Computed values

tetragonal Sr8BiSb5 (I-4), neutral Sr vacancy defect (Vac_Sr) (site 2 of 2), 28 atoms/cell / HSE06 / density of states within about 0.4 eV of the Fermi level 0.657 states/eV per atom
MgPtSn (F-43m), neutral Pt vacancy, 24-atom cell / optB86b-vdW / density of states within about 0.4 eV of the Fermi level 0.435 states/eV per atom
orthorhombic NiCuGa4 (Fmmm), Li substituting for Ni (Li_Ni), 1-in-4 replacement / GAM / density of states within about 0.4 eV of the Fermi level 0.395 states/eV per atom
trigonal HfTaNb (P3m1), vanadium substituting for Nb, 1-in-9 replacement / r2SCAN / density of states within about 0.4 eV of the Fermi level 1.207 states/eV per atom
cubic Sr3Ta4O12 (Im-3), Zr substituting for Sr (Zr_Sr), 1-in-6 replacement / HSE06 / density of states within about 0.4 eV of the Fermi level 0.207 states/eV per atom
triclinic RuPtNi2Si8 (P-1), neutral Ni-on-Si antisite (Ni_Si) (next to 3 Ni, 1 Ru and 6 Si), 36 atoms/cell / PBEsol / density of states within about 0.4 eV of the Fermi level 0.325 states/eV per atom
orthorhombic PdCuSn4 (Fmmm), neutral Sn-on-Pd antisite (Sn_Pd), 24 atoms/cell / HISS (remark: doubtful) / density of states within about 0.4 eV of the Fermi level 0.335 states/eV per atom
Ca2Pt7GaSi3 (I-4m2), neutral Pt vacancy (site 2 of 4), 26-atom cell / LDA / density of states within about 0.4 eV of the Fermi level 0.301 states/eV per atom
orthorhombic Al8SiCN4S2 (Amm2) / r2SCAN+D3(BJ) / density of states within about 0.4 eV of the Fermi level 0.102 states/eV per atom
orthorhombic TiAg4 (Immm) / r2SCAN+D3(BJ) / density of states within about 0.4 eV of the Fermi level 0.524 states/eV per atom
trigonal Ru4IrNi2 (P3m1) / HSE06 / density of states within about 0.4 eV of the Fermi level 0.692 states/eV per atom / shear modulus (Hill average) 143.9 GPa / Young's modulus (Hill average) 374.9 GPa / elastic constant C11 555.1 GPa / elastic constant C12 217.4 GPa / elastic constant C13 182.2 GPa
hexagonal Zr6FeGa2 (P-62m), neutral N at an interstitial site (N_i), 27 atoms/cell / r2SCAN+rVV10 / density of states within about 0.4 eV of the Fermi level 0.903 states/eV per atom